gas-phase reaction of Pt(CH3)2(cod) with PH3 to give PtH(CH3)2(PH2)(cod), cod: 1,5-cyclooctadiene; ωB97M-V//ωB97X-D3(BJ); Eckart tunneling factor at the highest transition state (100 °C): 1; Eckart tunneling factor at the highest transition state (200 °C): 1; Eckart tunneling factor at the highest transition state (300 °C): 1; Eckart tunneling factor at the highest transition state (400 °C): 1
oxidative addition Ru(CH2CHCH2)2(g) + N2H4(g) → Ru(CH2CHCH2)2(NH2)2(g); ωB97M-V//ωB97X-D3(BJ) (remark: spin-contaminated); Eckart tunneling factor at the highest transition state (100 °C): 2.1; Eckart tunneling factor at the highest transition state (200 °C): 1.6; Eckart tunneling factor at the highest transition state (300 °C): 1.4; Eckart tunneling factor at the highest transition state (400 °C): 1.2
Hf(CH3O)3F + CH3OH → Hf(CH3O)4 + HF (gas-phase protonolysis); ωB97M-V//ωB97X-D3(BJ); Eckart tunneling factor at the highest transition state (100 °C): 1; Eckart tunneling factor at the highest transition state (200 °C): 1; Eckart tunneling factor at the highest transition state (300 °C): 1; Eckart tunneling factor at the highest transition state (400 °C): 1
the gas-phase ligand exchange SnH2Cl2 + AlH3 → SnH3Cl + AlH2Cl; ωB97M-V//ωB97X-D3(BJ); Eckart tunneling factor at the highest transition state (100 °C): 1; Eckart tunneling factor at the highest transition state (200 °C): 1; Eckart tunneling factor at the highest transition state (300 °C): 1; Eckart tunneling factor at the highest transition state (400 °C): 1
homogeneous gas-phase silylation step SiH2I2 + Si2Cl6 → SiH2ISiCl3 + SiCl3I; ωB97M-V//ωB97X-D3(BJ); Eckart tunneling factor at the highest transition state (100 °C): 1; Eckart tunneling factor at the highest transition state (200 °C): 1; Eckart tunneling factor at the highest transition state (300 °C): 1; Eckart tunneling factor at the highest transition state (400 °C): 1
the gas-phase ligand exchange SiHCl3 + GeH4 → SiH2Cl2 + GeH3Cl; ωB97M-V//ωB97X-D3(BJ); Eckart tunneling factor at the highest transition state (100 °C): 1.1; Eckart tunneling factor at the highest transition state (200 °C): 1; Eckart tunneling factor at the highest transition state (300 °C): 1; Eckart tunneling factor at the highest transition state (400 °C): 1
Sn(CH3)F3 + HF → SnF4 + CH4 (gas-phase protonolysis); ωB97M-V//ωB97X-D3(BJ); Eckart tunneling factor at the highest transition state (100 °C): 2.9; Eckart tunneling factor at the highest transition state (200 °C): 1.9; Eckart tunneling factor at the highest transition state (300 °C): 1.5; Eckart tunneling factor at the highest transition state (400 °C): 1.3
gas-phase abstraction Ru(CH2CHCHCH2)(PhEt) + NH2 → Ru(cyclo[C(CH2CH2)CHCHCHCHCH])(CH2CHCHCH2) + NH3, PhEt: ethylbenzene; ωB97M-V//ωB97X-D3(BJ); Eckart tunneling factor at the highest transition state (100 °C): 10; Eckart tunneling factor at the highest transition state (200 °C): 4.1; Eckart tunneling factor at the highest transition state (300 °C): 2.6; Eckart tunneling factor at the highest transition state (400 °C): 2
ligand-exchange pathway from SiBr4 + SiCl4 to SiBr3Cl + SiBrCl3 in the gas phase; ωB97M-V//ωB97X-D3(BJ); Eckart tunneling factor at the highest transition state (100 °C): 1; Eckart tunneling factor at the highest transition state (200 °C): 1; Eckart tunneling factor at the highest transition state (300 °C): 1; Eckart tunneling factor at the highest transition state (400 °C): 1
ligand-exchange pathway from RuCl4 + SiH2I2 to RuCl3I + SiH2ClI in the gas phase; ωB97M-V//ωB97X-D3(BJ); Eckart tunneling factor at the highest transition state (100 °C): 1; Eckart tunneling factor at the highest transition state (200 °C): 1; Eckart tunneling factor at the highest transition state (300 °C): 1; Eckart tunneling factor at the highest transition state (400 °C): 1